r2SCAN run on karelianite (V₂O₃) finished: local spin moment on V = 1.38 Bohr magnetons [experimental value: ordered moment 1.2 μB (for V)]
r2SCAN+U run on calcite-type VBO3 in R-3c finished: local spin moment on V = 1.61 Bohr magnetons
MS2 run on α-VIr in Cmmm finished: local spin moment on V = 0.42 Bohr magnetons
revPBE run on V6O13 in C2/m finished: local spin moment on V = 0.79 Bohr magnetons, local spin moment on O = 0.13 Bohr magnetons
BLYP run on Magnéli phase V₄O₇ finished: local spin moment on V = 1.29 Bohr magnetons
PBE0 run on Rh₂VSn intermetallic in I4/mmm finished: local spin moment on V = 2.05 Bohr magnetons
optB86b-vdW run on 1T-VSe₂ in P3̄m1 finished: local spin moment on V = 0.57 Bohr magnetons
PBEsol with its own U and V run on rock-salt VO in Fm3̄m, at the r2SCAN+U geometry finished: local spin moment on V = 2.25 Bohr magnetons